a polycrystalline CsCl-type IrAl interconnect line with a 2 nm nonconducting liner, trench twice as deep as wide, 295 K, diffuse walls, grains as long as the conductor is wide by LAK + a Boltzmann-Landauer line model (remark: not checked against measurements; some of the line model's inputs missed their lab checks; the grain boundaries' resistance may not be converged) => linear resistance (R per unit length) of the line in a 10 nm wide trench 19000 Ω/μm, linear resistance (R per unit length) of the line in a 15 nm wide trench 3750 Ω/μm, linear resistance (R per unit length) of the line in a 20 nm wide trench 1340 Ω/μm, linear resistance (R per unit length) of the line in a 50 nm wide trench 69.5 Ω/μm